Simulation summary

Calculations on WO3 (space group P-42_1c) (NSP calculation) with DFT (r2SCAN) yield a crystal density of 7.20 g cm⁻³ and an E_coh of 6.43 eV atom⁻¹. When WO3 (P21/c) is measured, the density is 7.3 g/cm³ and the cohesive energy is 2439.8 kJ/mol (standard enthalpy of atomisation at 298 K).
With r2SCAN+U, we obtain for V3Ir2RhO12 (space group Imm2) a crystal density of 6.27 g cm⁻³ and an energy above the convex hull of competing phases of 46 meV per atom.
Calculations on Bi2Cu2Ba (space group I4/mmm) with r2SCAN+rVV10 yield a crystal density of 8.74 g cm⁻³, an energy above the convex hull of competing phases of 146 meV per atom, an E_coh of 3.46 eV atom⁻¹ and a density of states at the Fermi energy of 0.40 per eV per atom.
Calculations on CuMg4Y (space group Cmmm) with DFT (r2SCAN) yield a crystal density of 3.15 g cm⁻³, an energy above the convex hull of competing phases of -3 meV per atom, an E_coh of 2.61 eV atom⁻¹ and a density of states at the Fermi energy of 0.49 per eV per atom.
With DFT (r2SCAN), we obtain for MnCoAl2 (space group P4/mmm) a crystal density of 5.63 g cm⁻³, an energy above the convex hull of competing phases of 20 meV per atom, an E_coh of 4.19 eV atom⁻¹ and a density of states at the Fermi energy of 0.33 per eV per atom.
With DFT (PBEsol), we obtain for LaO (space group Fm-3m) a crystal density of 7.78 g cm⁻³, an energy above the convex hull of competing phases of -55 meV per atom and a density of states at the Fermi energy of 0.52 per eV per atom.
With DFT (r2SCAN), we obtain for cubic SnO2 (space group Pa-3) a crystal density of 7.54 g cm⁻³, an energy above the convex hull of competing phases of 99 meV per atom and an E_coh of 4.75 eV atom⁻¹. When SnO2 (P42/mnm) is measured, the cohesive energy is 330 kcal/mol (atomization energy per formula unit). When SnO2 (cassiterite (rutile type), P42/mnm) is measured, the density is 6.8 g/cm³.
With r2SCAN+U, we obtain for CuZnVO4 (space group C2221) a crystal density of 4.21 g cm⁻³ and an energy above the convex hull of competing phases of 54 meV per atom.
Calculations on Lu2GeO5 (space group C2/c) with DFT (r2SCAN) yield a crystal density of 7.73 g cm⁻³, an energy above the convex hull of competing phases of 19 meV per atom and an E_coh of 6.48 eV atom⁻¹.
Calculations on SrBa5Te2O12 (space group I4_1/a) with r2SCAN+rVV10 yield a crystal density of 6.23 g cm⁻³, an energy above the convex hull of competing phases of 18 meV per atom and an E_coh of 5.21 eV atom⁻¹.
With r2SCAN+U, we obtain for Sr6YFeB6O18 (space group R-3) a crystal density of 4.31 g cm⁻³ and an energy above the convex hull of competing phases of -17 meV per atom.
With DFT (r2SCAN), we obtain for NbSc2B5 (space group Pmma) a crystal density of 4.75 g cm⁻³, an energy above the convex hull of competing phases of 23 meV per atom, an E_coh of 6.56 eV atom⁻¹ and a density of states at the Fermi energy of 0.26 per eV per atom.
With DFT (r2SCAN), we obtain for PdMg4La (space group Pmma) a crystal density of 4.01 g cm⁻³, an energy above the convex hull of competing phases of 14 meV per atom, an E_coh of 2.84 eV atom⁻¹ and a density of states at the Fermi energy of 0.70 per eV per atom.
Calculations on K2NaAgAl4S8 (space group P-1) with r2SCAN+rVV10 yield a crystal density of 2.69 g cm⁻³, an energy above the convex hull of competing phases of 38 meV per atom and an E_coh of 4.17 eV atom⁻¹.
Calculations on W7Nb (space group P4/mmm) with DFT (r2SCAN) yield a crystal density of 17.80 g cm⁻³, an energy above the convex hull of competing phases of 1 meV per atom, an E_coh of 7.82 eV atom⁻¹ and a density of states at the Fermi energy of 0.32 per eV per atom.
Calculations on IrRh4Sr2B4 (space group Fmmm) with DFT (r2SCAN) yield a crystal density of 8.72 g cm⁻³, an energy above the convex hull of competing phases of 4 meV per atom, an E_coh of 5.85 eV atom⁻¹ and a density of states at the Fermi energy of 0.37 per eV per atom.
Calculations on PbS2 (space group Pa-3) with r2SCAN+rVV10 yield a crystal density of 5.52 g cm⁻³, an energy above the convex hull of competing phases of 73 meV per atom and an E_coh of 3.46 eV atom⁻¹.
Calculations on Al2CuS4 (space group Fd-3m) with DFT (r2SCAN) yield a crystal density of 3.36 g cm⁻³, an energy above the convex hull of competing phases of 47 meV per atom, an E_coh of 4.23 eV atom⁻¹ and a density of states at the Fermi energy of 0.53 per eV per atom.
With optB86b-vdW, we obtain for GeS2 (space group C2/c) a crystal density of 3.07 g cm⁻³ and an energy above the convex hull of competing phases of 18 meV per atom. In the lab, GeS2 (phase not stated) shows a density of 2.94 g/cm³ (287 K).
With DFT (r2SCAN), we obtain for Ti4BCS2 (space group P-3m1) a crystal density of 4.49 g cm⁻³, an energy above the convex hull of competing phases of 32 meV per atom, an E_coh of 6.11 eV atom⁻¹ and a density of states at the Fermi energy of 0.45 per eV per atom.
Calculations on GeTe (space group P6_3mc) with r2SCAN+rVV10 yield a crystal density of 5.93 g cm⁻³ and an E_coh of 3.30 eV atom⁻¹. When GeTe (R3m) is measured, the density is 6.2 g/cm³ and the cohesive energy is 589 kJ/mol (heats of formation).
With DFT (r2SCAN), we obtain for Th3Ni4In13 (space group Pm-3n) a crystal density of 9.12 g cm⁻³, an energy above the convex hull of competing phases of 10 meV per atom, an E_coh of 3.74 eV atom⁻¹ and a density of states at the Fermi energy of 0.39 per eV per atom.
With DFT (r2SCAN), we obtain for SnPt2Th (space group P6_3/mmc) a crystal density of 14.22 g cm⁻³, an energy above the convex hull of competing phases of 32 meV per atom, an E_coh of 6.17 eV atom⁻¹ and a density of states at the Fermi energy of 0.62 per eV per atom.
With DFT (r2SCAN), we obtain for Nd2BeBO2 (space group Immm) a crystal density of 6.24 g cm⁻³, an energy above the convex hull of competing phases of 378 meV per atom and a density of states at the Fermi energy of 0.24 per eV per atom.
Calculations on InI3 (space group P-3) with DFT (r2SCAN) yield a crystal density of 5.09 g cm⁻³, an energy above the convex hull of competing phases of 29 meV per atom and an E_coh of 2.14 eV atom⁻¹. In the lab, InI3 (P21/c) shows a cohesive energy of 2.06 eV per atom (heats of formation). In the lab, InI3 (monoclinic, P21/c) shows a density of 4.69 g/cm³ (298 K).
With r2SCAN+U, we obtain for BaCoS2O8 (space group R-3) a crystal density of 4.23 g cm⁻³ and an energy above the convex hull of competing phases of 12 meV per atom.
With DFT (PBEsol), we obtain for AlNb6Sb (space group Pm-3) a crystal density of 8.37 g cm⁻³, an energy above the convex hull of competing phases of 31 meV per atom and a density of states at the Fermi energy of 1.66 per eV per atom.
Calculations on MoNbO4 (space group I4_1md) with r2SCAN+U yield a crystal density of 5.82 g cm⁻³ and an energy above the convex hull of competing phases of -43 meV per atom.
Calculations on SrBe2B (space group Cmmm) with r2SCAN+rVV10 yield a crystal density of 3.01 g cm⁻³, an energy above the convex hull of competing phases of 335 meV per atom, an E_coh of 3.86 eV atom⁻¹ and a density of states at the Fermi energy of 0.35 per eV per atom.
With DFT (r2SCAN), we obtain for MnTi4(PO4)6 (space group R-3) a crystal density of 3.05 g cm⁻³, an energy above the convex hull of competing phases of -12 meV per atom and an E_coh of 5.89 eV atom⁻¹. Experimentally, MnTi4(PO4)6 (R-3) has a density of 3.083 g/cm³ (single crystal, calculated from X-ray cell, X-ray diffraction).
With DFT (r2SCAN), we obtain for Al4Nb (space group Cmcm) a crystal density of 4.21 g cm⁻³, an energy above the convex hull of competing phases of 105 meV per atom, an E_coh of 4.44 eV atom⁻¹ and a density of states at the Fermi energy of 0.47 per eV per atom.
Calculations on TbScB4 (space group P6/mmm) with DFT (r2SCAN) yield a crystal density of 6.15 g cm⁻³, an energy above the convex hull of competing phases of 22 meV per atom and a density of states at the Fermi energy of 0.30 per eV per atom.